Calculated properties

## HfSiO4 (I41/amd), F on O's site next to Ti on Hf's site, charge 0, spin 1/2, about Cs symmetry, nucleus: Hf with 8 O at 2.11 to 2.27 Å, 3.57 Å from the atom with the most spin
PBEsol on HSE06 geometries results
spin density integrated over the atom's Voronoi cell: 0.004 electrons

## baddeleyite-type HfO<sub>2</sub>, In<sub>Hf</sub>–Nb<sub>Hf</sub> center, charge -1, spin 1/2, about C1 symmetry, nucleus: Hf with 7 O at 2.05 to 2.25 Å, 3.3 Å from the atom with the most spin
DD-PBE0 on HSE06 geometries results
spin density integrated over the atom's Voronoi cell: 0.000 electrons